Computed values

DFT-PBEsol gives RP-phase Sr3Sn2O7 (unstressed) (remark: not checked against measurements) an energy relative to 2 perovskite SrSnO3 + 1 rock-salt SrO of -143.5 meV per formula unit.